Simulation summary

Ba₃Ag₈Ga₃ (space group P-1, No. 2), substitutional La on the Ba site (LaBa) (17-fold site), 1 in 6
functional: PET-OMat-S (machine-learned potential)
substitution energy E_sub: -0.52 eV